{"compound": "(2×2) oxygen-covered Ru(0001) surface (¼ ML in threefold hcp sites)", "system": "reaction MoCl5 → MoCl4* + Cl* at a full inhibitor layer of (dimethylamino)trimethylsilane (bound by SiMe3(NMe2) → SiC3H9* + C2H6N*; 1.1 per nm²), less one molecule per cell,, 1.76 nm² cell, gas at 10 Pa", "method": "transition-state theory on r2SCAN+rVV10", "remark": "not checked against measurements; an unconfirmed saddle; other bonds change too; with estimated vibrations", "Arrhenius activation energy for reaction from the adsorbed state (400 °C) [eV]": 0.49, "log10 A (s⁻¹), reaction from the adsorbed state, 400 °C": 13.2, "decadic logarithm of the rate coefficient in s⁻¹ for reaction out of the adsorbed state at 400 °C": 9.6, "log10 of the rate constant of the reverse reaction in s⁻¹ at 400 °C": 6.4, "log10 of forward reaction events per site per second at 400 °C, disregarding the reverse reaction": 4.1}